Calculated properties

[r2SCAN] Sr3Cu2Fe2O5Se2 [I4/mmm]: highest phonon frequency = 764 cm-1, highest longitudinal phonon frequency at gamma = 764 cm-1, mean phonon frequency = 228 cm-1, Debye temperature of the mean phonon frequency = 438 K, widest phonon gap = 103 cm-1, zero point energy = 42.5 meV/atom
[r2SCAN] RuSr₂O₅ [Pnma, orthorhombic] (remark: has imaginary modes; may be too low, without LO-TO splitting): highest phonon frequency = 749 cm-1